{"formula": "tetragonal ordered MgTe0.8S0.2", "sg": "I-4", "case": "temperature: 900, bands: hse06, doping: 20", "xc": "Boltzmann transport at a constant relaxation time (r2SCAN's bands fitted to HSE06's, with spin-orbit coupling)", "thermopower at 900 K for electron doping of 10²⁰ cm⁻³ within the constant scattering time approximation [uV/K]": -171, "electron m*_cond at n = 10²⁰ cm⁻³ and 900 K [m₀]": 0.32, "N_v*K* for electrons (n = 10²⁰ cm⁻³, T = 900 K)": 2.2, "peak thermoelectric power factor (PF) for electrons at 900 K with a constant relaxation time of 10 fs [μW/(cm K²)]": 32.2, "n-type PF_max (best axis, 900 K, τ = 10 fs) [μW/(cm K²)]": 36.3, "peak σS² along the most favorable axis relative to σS² along the least favorable axis at equal n-type doping (900 K)": 1.3}
{"formula": "Ti2VC3", "sg": "Immm", "xc": "r²SCAN", "volume [A^3/atom]": 10}
{"formula": "HgZnS2", "sg": "R3m", "xc": "DD-RSH-CAM with spin-orbit coupling", "theoretical band gap [eV]": 1.7}
{"formula": "tetragonal Mo7Tc", "sg": "P4/mmm", "case": "(211) surface plane", "xc": "r²SCAN", "γ_surf [J/m²]": 3.2}
{"formula": "orthorhombic Sr2CdP2", "sg": "Cmc2_1", "xc": "HSE06", "magnetic moment [μB/atom]": 0.0}
{"formula": "orthorhombic AgMg2InS4", "sg": "Pmn2_1", "case": "temperature: 300", "xc": "r²SCAN", "maximum directional lattice thermal conductivity at room temperature from the Boltzmann transport equation with r2SCAN [W m-1 K-1]": 2.96, "κ_L (avg., isotopically pure, 300 K, r2SCAN-BTE) [W m-1 K-1]": 2.58, "four-phonon scattering fraction for heat-carrying modes at room temperature from the Boltzmann transport equation with r2SCAN [%]": 21.0, "mean free path above which phonons carry half of the heat at room temperature (Boltzmann transport, r²SCAN) [nm]": 86.1, "lattice thermal conductivity κ_a at room temperature from r2SCAN BTE calculations [W m-1 K-1]": 2.96, "r2SCAN lattice thermal conductivity κ_L in the b direction at room temperature from the phonon Boltzmann equation [W m-1 K-1]": 2.16}
{"formula": "orthorhombic Y2ZrO5", "sg": "Pnma", "xc": "r²SCAN", "remark": "without LO-TO splitting", "highest phonon wavenumber at q = 0 (without LO–TO splitting) [cm-1]": 660}
{"formula": "orthorhombic ErRu2IrB2", "sg": "Cmmm", "xc": "Meep, on r2SCAN", "extinction ratio of the wire-grid polariser at a wavelength of 365 nm [dB]": 34.0, "pass-axis transmittance of the wire grid at 365 nm [%]": 65}